{"compound": "Sn4GeS4Se6", "space_group": "P3m1", "method": "LDA", "remark": "doubtful: it includes the strain energy of another functional's geometry", "energy of formation [eV per atom]": -0.33}
{"compound": "CsF5K2Rb2", "space_group": "C2/m", "method": "HSE06", "calculated band gap [eV]": 7.66}
{"compound": "Lu2TiNbGe2", "space_group": "P-4m2", "method": "r²SCAN+D3(BJ)", "energy of formation [eV per atom]": -0.77}
{"compound": "ClH2HgN", "space_group": "Pmma", "system": "+1% [010] uniaxial strain, lateral dimensions fixed", "method": "DD-r²SCANH", "calculated smallest direct gap [eV]": 5.100}
{"compound": "LaCoP", "space_group": "I41md", "system": "+1.6% biaxial strain in the (001) plane", "method": "PET-OMat-S (machine-learned potential)", "volume [Å³ per atom]": 19.2}
{"compound": "BCaRh2Zn2", "space_group": "P4/mmm", "method": "OFR2", "density of states within about 0.2 eV of the Fermi level [states/eV per atom]": 0.359}
{"compound": "CuScSe2", "space_group": "I-42d", "method": "B1WC", "volume [Å³ per atom]": 23.6}
{"compound": "Ca2PdAgP2", "space_group": "P-6m2", "method": "vdW-DF-cx", "energy of formation [eV per atom]": -0.91}